DFT results

compound	space group	system	lab value	method	remark	CBM depth below vacuum [eV]
HfZrS4	C2/m	sheet, 1 layer	-	HSE06@PBE	-	4.87
InSb-I(110) surface	-	6.9 Å film	electron affinity 4.59 eV (single crystal, (110) face, photoelectric threshold minus gap)	revPBE	-	4.14
AlGa2As3	P3m1	(11-20) surface, 4.0 Å film	-	DFT-r2SCAN	-	3.60
zinc blende BN(110) surface	-	6.4 Å film	BN (cubic, F-43m): electron affinity -0.3 eV	PBE0@PBE	-	3.47
trigonal O3 Sc2(0001) surface	P3̄m1, #164	11.1 Å film	-	DFT-r2SCAN	-	2.96
rhombohedral Cl1 Li4 N1(112̄0) surface	R3̄m, #166	5.4 Å film	-	DFT (LDA)	-	1.86
B1 AgCl(001) surface	-	5.4 Å film	AgCl (Fm-3m): electron affinity 3 eV	WC	-	4.46
Cl1 K1 O3	-	(010) thin film, about 8 Å thick, with S for the outermost O	-	DFT (LDA)	-	3.03
3R-MoSe2	R3m	sheet, 3 layers	-	DFT-r2SCAN	doubtful	4.00
rhombohedral Sb2 Te3	R3̄m, #166	2D form, 1 layer	-	DFT-HSE06	-	4.09
hexagonal La₂O₃(001) surface	-	6.0 Å film	La2O3 (P-3m1): electron affinity 1.9 eV	vdW-DF-cx	-	1.43
monoclinic Al1 As6 Ga5(010) surface	Cm, #8	6.1 Å film	-	DFT-PBE	-	4.75
TiO2(B)	C2/m	(001) surface, 12.5 Å film	TiO2 (phase not stated): electron affinity 4.1 eV (from conduction band minimum versus vacuum)	DFT (LDA)	-	4.74
Tl2ZnGeSe4	I-42m	(100) surface, 11.9 Å film	-	DFT (LDA)	-	5.22
tetragonal Br3 Cs1 Pb1(100) surface	I4/mcm, #140	4.2 Å film	-	DFT (LDA)	-	4.38
brucite (H₂MgO₂)	-	2D form, 2 layers	-	HSE06@PBE	-	0.83
monoclinic Al2 In2 N3 P1(010) surface	Cm, #8	7.0 Å film	-	DFT-r2SCAN	-	4.18
trigonal Hg1 Se1 Te1 Zn1(112̄0) surface	P3m1, #156	4.3 Å film	-	rSCAN	-	3.58
Sr2PbO4-type Cd₂SnO₄(010) surface	-	10.1 Å film	-	optB88-vdW	-	5.54
Ga1 Sb1	-	(110) thin film, about 11 Å thick	-	HSE06@PBE	-	3.83
SnGe2SeTe2	P3m1	(11-20) surface, 4.2 Å film	-	DFT-PBE	-	3.70
rhombohedral Pb4 S2 Se1 Te1(112̄0) surface	R3m, #160	8.8 Å film	-	DFT-r2SCAN	-	3.38
tetragonal Ge1 O4 Si1(100) surface	P4̄2₁m, #113	6.5 Å film	-	DFT-PBE	-	5.59
Cd2MgSe3	I-4m2	(100) surface, 6.4 Å film	-	DFT (LDA)	-	4.13